beta-silicon nitride in P63/m, substitutional Mg impurity at the Si site next to the O interstitial, Q = -1, S = 1/2, point group ~Cs
functional: DD-PBE0 on HSE06 geometries
total spin population on the Mg atoms: 0.01 electrons
total spin population on the N atoms: 0.37 electrons
total spin population on the O atoms: 0.60 electrons
total spin population on the Si atoms: 0.02 electrons

a-In-Ga-Zn-O (In:Ga:Zn = 2:1:2) containing an H_i defect, 161-atom supercell, sample 5
functional: r²SCAN + transition-state theory
remark: a learned potential made the glass; the activation energy is too high, to judge by measurements
log10 of the defect diffusivity in cm²/s, charge +1, 100 °C: -20.2
log10 of the defect diffusivity in cm²/s, charge +1, 200 °C: -16.3

3C-SiC(001)-2×1, otherwise covered with H, reaction CH3Cl(g) → CH3* + Cl* (dissociative adsorption) at the two atoms of one dimer (bare Si and bare Si), 1.52 nm² surface cell
functional: r²SCAN+rVV10
remark: this method missed its lab check on barriers
activation energy from the adsorbed state: 0.44 eV
apparent barrier referenced to separated reactants: -0.29 eV
reverse activation energy: 4.35 eV

monoclinic ZrO2 in P21/c, Ge on Zr's site next to a vacancy of O, charge +1, spin 1/2, on the O site with 3 Zr at a mean 2.09 Å, about C1 symmetry, nucleus: Ge with 4 O at 1.82 to 2.09 Å, part of the defect and with the most spin
functional: DD-PBE0 on HSE06 geometries
remark: this charge is never the stable one
⁷³Ge quadrupolar coupling constant: 25.4 MHz
Voronoi atomic spin population ρ: 0.466 electrons

Cl loss from WO2Cl2* to give WO2Cl* and Cl* on the Si-terminated (112) facet of tetragonal-phase WSi2 already carrying 12.1 O adatoms per nm², surface cell area 1.24 nm²
functional: optB88-vdW//rev-vdW-DF2
remark: the same calculation in rev-vdW-DF2 missed its lab check on clean surfaces' barriers; the surface itself rearranges; the layer rearranges into a higher form than its reference, and a lower one may exist; an adsorbed state may be short-lived; it may split as it lands; the saddle has no imaginary mode on a rigid slab; may include a further rebuilding of the surface
barrier height from the adsorbed reactant to the transition state: 1.11 eV

bare tetragonal SrTiO3(001), SrO-ended, ordered monolayer of the carboxylic acid C9H18O2 (R-COOH → RCOO* + H*, R = octyl, H* on a surface anion), molecules packed at 4.95 per nm², 3 to a cell
functional: BEEF-vdW on rev-vdW-DF2 geometries
remark: this kind of calculation missed its lab check; such changes were mostly too negative
work function change upon coating (vacuum level shift, no band bending): 2.14 eV

bixbyite In2O3 in Ia-3, C on O's site next to Sn on In's site, in its lowest form at each charge
functional: DD-r²SCAN
remark: the pair may not be bound; the supercell may bias an open shell's anisotropy; not checked against measurements
lowest eigenvalue of the elastic dipole tensor in charge state +2, with the Fermi level at the VBM (positive for lattice expansion): -2.2 eV
median eigenvalue of P_ij for q = +2 and E_F = E_v (positive = lattice expansion): 5.7 eV
largest elastic dipole eigenvalue at charge +2, Fermi energy at the valence-band maximum (positive if the lattice expands): 12.2 eV

Ti diffusion along the [1-100] symmetric tilt boundary with a (11-21) boundary plane in hcp Ru
functional: DFT (r2SCAN)
remark: this method missed its lab check
migration barrier of the Ti_Ru–V_Ru complex in the [1-100] direction: 1.54 eV
migration barrier of the Ti_Ru–V_Ru complex in the [11-2-6] direction: 1.56 eV

near-interface Si vacancy, Hf0.5Zr0.5O2/SiO2 on (001) Si, 1.7 Å into the silicon beneath its SiO2-covered top (001) surface (interface 1), position bonded to 4 Si
functional: HISS
remark: one site in one model; one charge is only metastable; a nearby site is lower; a lower state of another sort isn't counted; includes a wider rearrangement of the stack; not converged with the cell's size; the same calculation in HSE06 missed its lab check
defect level (0/-2) above E_V of silicon: 1.53 eV
defect level (-1/-2) above E_V of silicon: 1.53 eV

nitrogen atom adsorbed on Al/Co-terminated CoAl (110) at an Al(CH3) precoverage of 6.6 per nm², surface cell area 0.91 nm²
functional: rev-vdW-DF2
Bader charge on the adsorbate (net): -1.67 e
ΔΦ_ads: -0.17 eV
top harmonic vibrational frequency of the adsorbed species: 772 cm⁻¹

amorphous-phase Si2N2O, reaction Si-N + H2S → Si-SH + H-N of one molecule with one Si-N bond, for the bond that gave the lowest TS in the search
functional: r²SCAN+rVV10
remark: barely checked against measurements; a learned potential made the glass; probably about 0.2 eV too low, to judge by coupled cluster on molecules; the attacked bond doesn't fully break
E_act with respect to the molecule's most favorable state next to the bond: 0.86 eV

alpha-alumina, substitutional Nb impurity at the Al site, charge -1, spin 3/2, about C3 symmetry, nucleus: O with 3 Al at 1.81 to 1.98 Å and 1 Nb at 2.16 Å, 2.16 Å from the atom with the most spin, mean of 3 alike
functional: hybrid DFT (HSE06)
a_iso(¹⁷O): -1.07 MHz
axial component of the ¹⁷O hyperfine tensor, (A∥ − A_iso)/2: 1.33 MHz
eQV_zz/h at the ¹⁷O nucleus: 2.55 MHz
quadrupole asymmetry parameter: 0.67
Voronoi atomic spin population ρ: 0.081 electrons
p contribution to the site's PAW-sphere spin magnetisation: 0.016 electrons

amorphous phase of In-Ga-Zn-O with 5:1:6 cation stoichiometry, Zn atom (bonded to 4 O; 2.63 Å from the defect) at interstitial H (charge -1; as H on metal; nearest metals In at 1.8 Å, Ga at 2.2 Å, Zn at 2.6 Å, Zn at 2.7 Å and Ga at 2.9 Å)
functional: DFT (r2SCAN)
remark: such values missed their lab check; a learned potential made the glass; usually not the lowest form at this charge; the sign means little, as η is near 1
zinc-67 quadrupolar coupling C_Q: -19.8 MHz
η (EFG): 0.99

zinc-blende GaAs in F-43m, interstitial Ti, charge +2, spin 1, about C3v symmetry, nucleus: As with 4 Ga at 2.48 to 2.52 Å and 1 Ti at 2.87 Å, 2.87 Å from the atom with the most spin, mean of 3 alike
functional: r²SCAN on HSE06 geometries
⁷⁵As nuclear quadrupole coupling constant: -25.8 MHz
Voronoi atomic spin population ρ: 0.062 electrons

EtOH adsorbed on AlN(10-10), with one F on each top Al and one H on each top N, non-dissociative adsorption, θ = 1.08 nm⁻²
functional: ωB97M-V//r²SCAN+rVV10
remark: not checked against measurements
E_ads (negative for stable adsorption): -0.85 eV

reaction Co(EtCp)2* → Co(cyclo[C(CHCH3)CHCHCHCH])(EtCp)* + H* on Si-terminated CoSi2(111) precovered with 6.1 Co per nm², surface cell area 1.49 nm²
functional: rev-vdW-DF2
remark: this method missed its lab check on clean surfaces' barriers
barrier height from the adsorbed reactant to the transition state: 0.42 eV
transition-state level on the energy profile, with the gas-phase reactant as zero: -1.69 eV

one C adatom on bare c-TaN(100) (distorted)
functional: rev-vdW-DF2
remark: the adatom is metastable, as it's lower once it enters or rearranges the surface; a soft, vacancy-free slab, unlike the real crystal
shortest interatomic distance to N at the equilibrium adsorption site (lowest in energy): 1.38 Å
h_ad at the global-minimum site (zero at the clean surface's outermost atom): 0.34 Å
net Bader charge at the lowest-energy adsorption site: -0.68 e
Hirshfeld spin moment (absolute value) of the adsorbed atom at its global-minimum adsorption site: 0.00 μ_B

single H2S molecule + free-standing graphene with a 6-atom, single-hexagon pore
functional: RPBE-D3(0) on r²SCAN+rVV10 geometries
remark: r2SCAN+rVV10 missed its lab check on the few such cases measured; the molecule can also react with the sheet
E_ads (physisorption, negative = bound): -0.268 eV

migration of H along a Σ3 [1-10](111) symmetric tilt grain boundary in fcc-Al
functional: DFT (r2SCAN)
remark: this method missed its lab check
Q along [1-10] (formation + migration): 0.23 eV
Q along [11-2] (formation + migration): 0.23 eV
activation energy difference relative to bulk diffusion, along the easiest direction: 0.02 eV
difference between grain-boundary and bulk activation energies plus segregation energy (lowest-barrier direction): -0.02 eV

C DB (three Si back bonds) with the DB atom replaced by Al near the interface of SiO2 on the (0001) and (000-1) faces of 4H-SiC, depth 0.9 Å in the 4H-SiC, SiO2 on C-face (000-1), interface 2
functional: DFT (r2SCAN)
remark: one site in one model; includes a wider rearrangement of the stack; its depth differs with its charge; the same calculation in HSE06 missed its lab check
trap energy E_T − E_V for the +4/+2 transition, with E_V of 4H-SiC: 0.18 eV
trap energy E_T − E_V for the +2/+1 transition, with E_V of 4H-SiC: 1.05 eV
trap energy E_T − E_V for the +1/0 transition, with E_V of 4H-SiC: 1.30 eV

amorphous In-Zn-O with In:Zn = 1:1, Zn atom (bonded to 5 O; to 4 O without the defect; 3.88 Å from the defect) at interstitial H (charge +1; as a hydroxyl; nearest metals In at 2.6 Å, In at 2.7 Å, In at 2.8 Å, Zn at 3.0 Å and In at 3.1 Å)
functional: HSE06 on r²SCAN geometries
remark: such values missed their lab check; a learned potential made the glass
zinc-67 quadrupolar coupling C_Q: 22.3 MHz

aqueous conversion of [Fe(CN)2(H2O)4]⁺ (octahedral, doublet, ligand bound by 2 C) to [Fe(CN)(HCN)(OH)(H2O)3]⁺ (octahedral, sextet, ligand bound by 1 C and 1 N, protonated at C), balanced by liquid water; ligand, in any protonation state: cyanide
functional: ωB97M-V/SMD//B3LYP-D4 with no outer waters
remark: not checked against measurements
standard Gibbs energy change (ΔG°, 25 °C): -14.5 kJ/mol

hydroxylated m-HfO2(-111) surface (OH coverage: 2.3 nm⁻² terminal, 2.3 nm⁻² bridging), band of the O-H stretch of hydrogen-bonded OH bonded to two Hf (the lower in wavenumber of 2 such; one mode per cell) at the reacting site after the step O-H* + SiCl4 → O-SiCl3* + HCl, cell area 1.3 nm²
functional: DFT-PBEsol
remark: the product may have lower forms
average length of the bonds undergoing the stretching vibration: 1.023 Å

α-cristobalite SiO2(101) surface with 4.9 single silanol groups per nm², P atom (in C4H12N2P; bonded to 2 N, and to O of the surface) of the adsorbed product of the step O-H* + P(NMe2)3 → O-P(NMe2)2* + HNMe2, adsorption density 0.61 nm⁻²
functional: PBEsol ΔSCF on r²SCAN+rVV10 geometries
remark: its lab check passed, but had no case like this; the product may have lower forms
P 2p3/2 binding energy (referenced to the vacuum level of the adsorbate-free surface, calibrated to one measured line): 137.69 eV

product complex of the gas-phase reaction Al(CH3CH(CH3)O)(CH3)2 + SiCl(OSiH3)3 → Al(CH3CH(CH3)O)(CH3)Cl + Si(CH3)(OSiH3)3, singlet; second reactant: a molecular model of a chloride; surface modeled: silica
functional: PW6B95-D3(BJ)//ωB97X-D3(BJ)
remark: not checked against measurements
enthalpy minus the summed enthalpies of the isolated reactants, all at 298 K: -193.7 kJ/mol

gaseous TaCl5(NH3), name: amminepentachlorotantalum
functional: binary-encounter-Bethe (BEB) theory on G0W0 levels//ωB97X-D3(BJ)
remark: not checked against measurements
Maxwellian-averaged ionization rate coefficient at an electron temperature of 2 eV: 5e-16 m³/s
Maxwellian-averaged ionization rate coefficient at an electron temperature of 3 eV: 4.8e-15 m³/s
Maxwellian-averaged ionization rate coefficient at an electron temperature of 5 eV: 3.4e-14 m³/s
Maxwellian-averaged ionization rate coefficient at an electron temperature of 10 eV: 1.8e-13 m³/s

Al(hfac)I2 adsorbed on Al/Cu-terminated θ-CuAl2(101), hfac: hexafluoroacetylacetonate
functional: rev-vdW-DF2
remark: this method missed its lab check; some starts fell apart, so it may be short-lived
adsorption energy (negative values indicate binding): -1.88 eV
formation energy relative to Al(s), HI(g), H2O(g), CH4(g), HF(g) and H2(g): 4.22 eV

CH3 adsorbed on silicon-terminated NiSi2(111) after deposition of 15.6 at./nm² of silicon, surface cell area 1.15 nm²
functional: rev-vdW-DF2
remark: the surface itself rearranges; the layer rearranges into a lower form than its reference
minimum bond length from adsorbed-species carbon to surface silicon: 1.89 Å
C–H bond length in the adsorbate: 1.10 Å

lithium niobate in R3c, structure type LiNbO3, equal biaxial tensile strain parallel to (11-20), stress-free along the normal
functional: DFT (r2SCAN)
remark: past the first instability in r2SCAN
tension-positive in-plane direct stress along [1-100] at the highest stress reached: 9.10 GPa
in-plane normal stress perpendicular to [1-100] at maximum stress (tension positive): 17.9 GPa

an N dangling bond (backed by two Si) near the interface of Si3N4 on Si(001), 1.6 Å into the amorphous Si3N4 from interface 1, total charge +1, reaction: N-H → bare N + H in a nearby bond
functional: r²SCAN + harmonic transition-state theory
remark: one path at one site in one model; the bonds that change differ from those named; the products have a lower arrangement; a carrier stays in the bands, so the reacting atoms have another charge; only H's modes are counted; no tunnelling; not checked against measurements
ratio of reverse rate constants for H and D, k_r(H)/k_r(D), at 125 °C: 1.8
ratio of reverse rate constants for H and D, k_r(H)/k_r(D), at 400 °C: 1.6

amorphous phase of In-Ga-Zn-O with 3:1:1 cation stoichiometry, O atom (bonded to 4 In; 3.36 Å from the defect) at interstitial H (charge -1; as H on metal; nearest metals In at 1.8 Å, In at 1.9 Å, In at 3.1 Å, In at 3.3 Å and Ga at 3.4 Å)
functional: DFT (r2SCAN)
remark: not checked against measurements; a learned potential made the glass; usually not the lowest form at this charge; without the cell's charged background, about 0.2 eV higher per unit of positive charge; with the core hole its sign may differ
O 1s XPS binding energy shift (initial-state approximation) referenced to the mean of all O sites in the defect-free film: 0.12 eV
change in the atom's initial-state O 1s binding energy on introducing the defect: 0.00 eV

gas-phase reaction Ru(EtCp)(dmpd) + Si(NH2)4 → Ru(dmpd)(NH2) + Si(NH2)3(cyclo[C(CH2CH3)CHCHCHCH]), second reactant: a molecular model of an amino group; surface modeled: silicon nitride; dmpd: 2,4-dimethylpentadienyl
functional: ωB97X-D3(BJ)
reacting Ru-C bond length in reactant 1: 2.18 Å
Mayer bond order of the reacting Ru-C bond in the first reactant: 2.23
first reactant's Hirshfeld charge on ruthenium: 0.34 e
Si–N bond length (reacting bond, second reactant): 1.72 Å
second-reactant Mayer bond order for the Si–N bond that undergoes reaction: 1.18
Hirshfeld charge on Si in the second reactant: 0.46 e